Simulation summary

mullite-type Bi2Al4O9 by r2SCAN+rVV10 => Eb (lowest exciton, electronic + ionic screening) 0.1334 eV, radius aX of the lowest-lying exciton (lattice polarisation included) 5.3 Å, relative lowering of the binding energy Eb of the lowest-lying exciton, direct or indirect, by lattice polarization 67 %, upper phonon energy cutoff capturing nine-tenths of the lattice contribution to screening 104 meV
TiSnO4 (space group #35) by r2SCAN+rVV10 => Eb (lowest exciton, electronic + ionic screening) 0.0346 eV, radius aX of the lowest-lying exciton (lattice polarisation included) 7.2 Å, relative lowering of the binding energy Eb of the lowest-lying exciton, direct or indirect, by lattice polarization 87 %, upper phonon energy cutoff capturing nine-tenths of the lattice contribution to screening 100 meV